Simulation summary

r2SCAN gives La6Ru2Zn in C2/m a first-neighbor distance r(La–Ru) of 2.76 Å and a first-neighbor distance r(La–Zn) of 3.14 Å.
r2SCAN predicts that Ca2Pd3GaGe4 in P-4m2 has a first-neighbor distance r(Pd–Ge) of 2.46 Å, a first-neighbor distance r(Ga–Ge) of 2.58 Å and a first-neighbor distance r(Ca–Ge) of 3.19 Å.